Computed values

## trigonal La2O3(0001)/cubic LaAlO3(110) junction
r2SCAN+rVV10 results
work of separation: 1.65 J/m2
shortest interfacial contact distance: 1.86 angstrom
interface dipole potential step ΔV: -0.859 eV

## ZrSe3(001)/Ta2O5(100) junction
r2SCAN+rVV10 results
work of separation: 0.359 J/m2
shortest interfacial contact distance: 3.07 angstrom
interface dipole potential step ΔV: -0.449 eV